Computed values

1. tetragonal intermetallic NbRuCoAl(110) (space group P4mm, tetragonal), 6.5 Å film: DFT (PBE) work function φ 4.66 eV
2. rock-salt HfN(110) (space group Fm-3m, cubic), 11.3 Å film: DFT-LDA work function φ 3.25 eV [experimental value: HfN (Fm-3m): work function 3.7 eV]
3. hexagonal HfNbC2 (hafnium niobium carbide) (space group P-6m2, hexagonal): DFT (PBEsol) (remark: doubtful: it includes the strain energy of another functional's geometry) formation energy -0.70 eV per atom
4. CsCl-type RuSi (space group Pm-3m), (110) surface, 4.1 Å film: DFT (PBEsol) mean nearest-neighbour (NN) spacing 2.456 Å, film thickness t from the outermost nuclear positions 1.998 Å, minimum nearest-neighbour distance 2.456 Å